Calculated properties

(110) Al2MnCu surface [P4/mmm], 4.0 Å film by optB88-vdW (remark: doubtful: it includes the strain energy of another functional's geometry) → E_surf 1.67 J/m²